cubic Ac3 Bi4 Ra1 in Pm-3m, cubic; PBEsol with the coupling to phonons; Sommerfeld coefficient: 14.89 mJ/(mol K²)
tetragonal Au1 Cs1 Zn1 in P4/nmm, tetragonal; GGA-PBEsol; electron-phonon resistivity at 300 K along the direction of highest conductivity: 25.58 uOhm cm; resistivity anisotropy ρ_max/ρ_min: 8.51; resistivity of a square wire of width 8 nm at 300 K: 45.6 uOhm cm
Ca3Mg4Si4 in Immm; r²SCAN; calculated density: 2.27 g cm⁻³; signed distance to the hull of all other phases (positive above): 16 meV/atom; cohesive energy (E_coh): 3.31 eV atom⁻¹; electronic DOS g(E_F): 0.11 per eV per atom
PbPtS in R3; HSE06; ΔH_f: -0.43 eV atom⁻¹